DFT results

crystal & symmetry & case & functional & result \\
\hline
NiZrAs & Cmcm & -0.8% biaxial strain in the (001) plane & TASK & electronic density of states near the Fermi level (within about 0.2 eV) 0.613 states/eV per atom \\
FeLaSi$_3$ & I4mm & - & optB88-vdW & electronic density of states near the Fermi level (within about 0.2 eV) 0.466 states/eV per atom \\
Np & Im$\bar{3}$m & - & DFT-HSE06 & electronic density of states near the Fermi level (within about 0.2 eV) 2.280 states/eV per atom; mean magnitude of the group velocity on the Fermi surface 4.215 10⁵ m/s; energy difference ΔE with respect to the Pnma phase 830.6 meV atom⁻¹ \\
AlVLa$_2$O$_6$ & P4/mmm & - & DFT-PBEsol & electronic density of states near the Fermi level (within about 0.2 eV) 0.203 states/eV per atom; spin polarization around the Fermi energy 99.90 %; Voigt–Reuss–Hill shear modulus 111.3 GPa; VRH Young's modulus 282.9 GPa; elastic tensor component C$_{11}$ 346.9 GPa; elastic tensor component C$_{12}$ 132.7 GPa \\